Sc₂TaCo (No. 44), ε_biax = -1% in the (010) plane by r2SCAN => longest Co–neighbour distance in the first coordination sphere 2.867 Å, out-of-plane strain normal to (010) 0.495 %
Co₃CuNi₄ (No. 8), ε_biax = -3% in the (001) plane by r2SCAN => longest Co–neighbour distance in the first coordination sphere 2.523 Å, out-of-plane strain normal to (001) 2.231 %
CoNiCu₄Al₄ (No. 8), +0.5% axial strain in the [001] direction by r2SCAN => longest Co–neighbour distance in the first coordination sphere 2.730 Å, mean transverse strain ε_trans -0.142 %
MoIr₂Co (No. 63), ε_biax = +0.75% in the (001) plane by r2SCAN => longest Co–neighbour distance in the first coordination sphere 2.726 Å, out-of-plane strain normal to (001) -0.514 %